DFT results

crystal & space group & theory & remark & result \\
\hline
Pd2CuSn & Pmma, no. 51 & r²SCAN & - & absorption of a small sphere in water (400 to 700 nm) 20 μm²/μm³; absorption of a small sphere in water (700 to 1350 nm) 5.0 μm²/μm³ \\
Ca4Pt2Cu & R-3m, no. 166 & r²SCAN & - & shear modulus 23.3 GPa; Young's modulus 61.1 GPa; Poisson ratio 0.31; density 6.06 g/cm³; hydrostatic bulk modulus 53.6 GPa; universal anisotropy index 0.20 \\
Ba6Ca6Mg(CO3)13 & R3, no. 146 & r²SCAN & - & mean Bader basin volume (Ba) 23.4 Å³; mean Bader basin volume (Ca) 11.8 Å³; mean Bader basin volume (Mg) 4.6 Å³; mean Bader basin volume (C) 3.2 Å³; mean Bader basin volume (O) 14.9 Å³ \\
CrIrSbO6 & P42nm, no. 102 & r2SCAN+U & - & hole mass (in the ab plane) 2.4 m_e; hole mass (along c) 21 m_e \\
Tl3Ac2ScSe6 & C2/m, no. 12 & r2SCAN+rVV10 & - & calculated least direct gap with spin-orbit coupling 1.71 eV \\
YMgGe & Pnma & r²SCAN & - & elastic constant (C11) 132 GPa; elastic constant (C12) 46.2 GPa; elastic constant (C13) 44.0 GPa; elastic constant (C22) 140 GPa; elastic constant (C23) 37.5 GPa; elastic constant (C33) 114 GPa \\
CuMgO2 & Cmme, no. 67 & r²SCAN & - & mean Bader charge (Cu) 1.10 e; mean Bader charge (Mg) 1.75 e; mean Bader charge (O) -1.43 e \\
Rb2BePo2 & Ibam, no. 72 & r2SCAN + spin-orbit coupling & - & valence spin splitting 0.00 meV; valence spin splitting coefficient α 0.00 eV Å; conduction spin splitting 0.00 meV; conduction spin splitting coefficient α 0.00 eV Å \\
YBiS & P4/nmm, no. 129 & r2SCAN+rVV10 & elastically unstable & elastic constant (C11) 73.5 GPa; elastic constant (C12) 85.3 GPa; elastic constant (C13) 28.4 GPa; elastic constant (C33) 93.5 GPa; elastic constant (C44) 6.2 GPa; elastic constant (C66) 48.2 GPa \\
Ag5SiS4 & Pmmn, no. 59 & HSE & - & calculated band gap 0.0 eV \\
BaTa3Se6 & P63/mcm, no. 193 & r2SCAN+rVV10 & - & mean Bader charge (Ba) 1.49 e; mean Bader charge (Ta) 1.52 e; mean Bader charge (Se) -1.01 e \\
Ti5S2 & C2/c, no. 15 & r²SCAN & - & elastic constant (C11) 240 GPa; elastic constant (C12) 95.6 GPa; elastic constant (C13) 102 GPa; elastic constant (C22) 185 GPa; elastic constant (C23) 123 GPa; elastic constant (C33) 241 GPa \\